(100) germanium substrate, originally bare with buckled dimers in a p(2×2) pattern, that has taken up 3.1 × 10¹⁴ HCl/cm², recoil ejection of Cl from the surface, outermost Cl coordinated to 1 Ge of the surface, one run after a 4.051 eV kick straight out along the normal, lateral cell area 1.28 nm², 0 K by r²SCAN molecular dynamics => normal kinetic energy of the Cl atom at 13.11 fs 3.09 eV, normal kinetic energy of the Cl atom at 26.3 fs 2.06 eV, normal kinetic energy of the Cl atom at 41.7 fs 1.31 eV, normal kinetic energy of the Cl atom at 61.5 fs 0.83 eV, normal kinetic energy of the Cl atom at 87.9 fs 0.55 eV